Simulation summary

1. MnSc$_{2}$O$_{4}$ (Fd$\bar{3}$m): r²SCAN+U bulk modulus B 157 GPa
2. garnet-type Ca$_{3}$Ga$_{2}$Ge$_{3}$O$_{12}$: r2SCAN meta-GGA G-modulus 81 GPa, elastic modulus (E) 206 GPa; vs lab value: shear modulus 71 GPa (garnet, single crystal, average from measured elastic constants, Brillouin scattering), Young's modulus 186 GPa (garnet, single crystal, average from measured elastic constants, Brillouin scattering)
3. K2Mg2O3 (P21/c), (11-1) surface: r2SCAN meta-GGA surface energy 0.83 J m-2
4. Ti$_{4}$CN (Imma): r2SCAN meta-GGA average volume per atom 12.8 A^3/atom
5. BiRu$_{2}$O$_{7}$ (I2$_{1}$2$_{1}$2$_{1}$): r²SCAN+DMFT at 600 K, paramagnetic, with an assumed rate for phonons DMFT-calculated specific electrical resistance at 600 K 177 μΩ·cm, DMFT Seebeck coefficient at 600 K -0.4 uV/K
6. LiMgIn (Cmcm): r2SCAN meta-GGA formation energy -0.23 eV/atom
7. Cd2Ge2AsP3 (C2), (30-1) surface: r2SCAN meta-GGA E$_{vac}$ − E$_{VBM}$ 5.30 eV
8. holmium aluminate (Pm$\bar{3}$m), (110) face: r2SCAN meta-GGA (remark: 4f levels left out) E$_{vac}$ − E$_{VBM}$ 6.92 eV